rev-vdW-DF2 predicts that the band of the antisymmetric Si-O stretch of O bonded to two Si (one mode per cell) at the reacting site before the step O-SiMe3* + ZrCl4 → O-ZrCl3* + SiMe3Cl (earlier: SiMe3(NMe2) binds at O-H and loses NMe2 as HNMe2) on OH-terminated α-cristobalite SiO₂(101) with 4.9 single Si-OH groups per nm² (1.6 nm² supercell) (remark: not checked against measurements) has an out-of-plane IR intensity per cell of 340 km/mol.